We ran PBEsol on r²SCAN+rVV10 geometries on an unsupported 8-cation-layer (110) slab cleaved from ferroelectric o-Hf0.5Zr0.5O2 (Pca21) (polar c axis, layer-by-layer Hf/Zr ordering, 5 adsorbed H2O per face per 37 Å² surface unit cell) (remark: not checked against measurements) and found that its energy relative to the bulk monoclinic (P21/c) phase and free H2O at 0 K is -236.0 meV per cation and its energy of the crystal that it was cut from relative to the bulk monoclinic (P21/c) phase is 55.8 meV per cation.
When an unsupported 8-cation-layer (110) slab cleaved from ferroelectric o-ZrO2 (Pca21) (polar axis [001], H2O-covered surfaces (1 H2O/37 Å² each)) is calculated with r²SCAN+rVV10 (remark: not checked against measurements), the energy relative to the bulk monoclinic (P21/c) phase and free H2O at 0 K is 307.1 meV per cation and the energy of the crystal that it was cut from relative to the bulk monoclinic (P21/c) phase is 34.8 meV per cation.
We ran PBEsol on r²SCAN+rVV10 geometries on a free-standing (010) slab of monoclinic (P21/c) HfO2 with 6 cation layers (3 H2O(ads) per side per cell, cell area 26 Å²) (remark: not checked against measurements) and found that its energy relative to the bulk monoclinic (P21/c) phase and free H2O at 0 K is -176.6 meV per cation.